DFT results

low-density a-InGaZnO₄ (ρ = 5.53 g/cm³), Ga atom (bonded to 4 O; 3.66 Å from the defect) at interstitial H (charge -1; as a hydroxyl; nearest metals In at 2.6 Å, Ga at 2.6 Å, Ga at 3.1 Å, In at 3.3 Å and Ga at 3.4 Å)
functional: r²SCAN
remark: such values missed their lab check; a learned potential made the glass; metals trap two of the electrons, and in HSE06 such forms are almost never as stable as charge +1
C_Q (e²qQ/h) of ⁷¹Ga: -12.3 MHz
EFG asymmetry parameter η: 0.30